orthorhombic Na2AuTl [Pnma, orthorhombic] was studied in r2SCAN, where its density equals 7.58 g/cm3, its ΔE vs. competing phases equals -12 meV/atom, its cohesive energy per atom equals 2.18 eV atom⁻¹ and its density of states at the Fermi energy equals 0.35 per eV per atom.
DyAsO4 [I41/amd] was studied in r2SCAN, where its density equals 6.38 g/cm3 and its ΔE vs. competing phases equals -237 meV/atom.
Ag3BO3-II was studied in r2SCAN, where its density equals 6.31 g/cm3, its ΔE vs. competing phases equals 6 meV/atom and its cohesive energy per atom equals 4.35 eV atom⁻¹.
cubic Y2CoAu [Fm-3m, cubic] was studied in PBE, where its density equals 8.42 g/cm3, its ΔE vs. competing phases equals 107 meV/atom, its cohesive energy per atom equals 4.56 eV atom⁻¹ and its density of states at the Fermi energy equals 0.71 per eV per atom.
Within r2SCAN, orthorhombic Mn2FeCl6 [Pnnm, orthorhombic] is found to have a density of 3.24 g/cm3, a ΔE vs. competing phases of 11 meV/atom and a cohesive energy per atom of 3.53 eV atom⁻¹.
Within r2SCAN+rVV10, tetragonal CoMnSe2 [P-4m2, tetragonal] is found to have a density of 4.99 g/cm3, a ΔE vs. competing phases of 42 meV/atom and a cohesive energy per atom of 4.04 eV atom⁻¹.
trigonal MnCu3Ge2 [P-3m1, trigonal] was studied in r2SCAN+rVV10, where its density equals 8.10 g/cm3, its cohesive energy per atom equals 3.98 eV atom⁻¹ and its density of states at the Fermi energy equals 0.279 per eV per atom.
tetragonal Mn4FeB2P [I4/mcm, tetragonal] was studied in r2SCAN, where its density equals 6.83 g/cm3, its ΔE vs. competing phases equals -14 meV/atom, its cohesive energy per atom equals 4.62 eV atom⁻¹ and its density of states at the Fermi energy equals 0.41 per eV per atom.
rhombohedral ScCl [R-3m, rhombohedral] was studied in r2SCAN, where its density equals 2.80 g/cm3, its ΔE vs. competing phases equals 9 meV/atom, its cohesive energy per atom equals 4.34 eV atom⁻¹ and its density of states at the Fermi energy equals 0.62 per eV per atom.
Within r2SCAN+rVV10, tetragonal CsK2AuO [I4/mcm, tetragonal] is found to have a density of 4.59 g/cm3 and a cohesive energy per atom of 2.64 eV atom⁻¹.
rhombohedral Lu2CSe [R-3m, rhombohedral] was studied in r2SCAN+rVV10, where its density equals 10.02 g/cm3, its ΔE vs. competing phases equals -97 meV/atom and its cohesive energy per atom equals 6.33 eV atom⁻¹.
HgThF6 [P21/m] was studied in r2SCAN, where its density equals 8.41 g/cm3 and its cohesive energy per atom equals 4.84 eV atom⁻¹.
Within r2SCAN+rVV10, BeZr6I12 [R-3] is found to have a density of 5.55 g/cm3, a ΔE vs. competing phases of -46 meV/atom and a cohesive energy per atom of 4.06 eV atom⁻¹.
trigonal Ca2PaSi6 [P-3m1, trigonal] was studied in r2SCAN, where its density equals 4.08 g/cm3, its ΔE vs. competing phases equals 98 meV/atom, its cohesive energy per atom equals 4.65 eV atom⁻¹ and its density of states at the Fermi energy equals 0.72 per eV per atom.
cubic LaMgCo4 [F-43m, cubic] was studied in PBE, where its density equals 7.22 g/cm3, its ΔE vs. competing phases equals 57 meV/atom, its cohesive energy per atom equals 4.31 eV atom⁻¹ and its density of states at the Fermi energy equals 1.69 per eV per atom.
PrThSbS [P63mc] was studied in r2SCAN+rVV10, where its density equals 7.76 g/cm3, its ΔE vs. competing phases equals 86 meV/atom and its density of states at the Fermi energy equals 0.23 per eV per atom.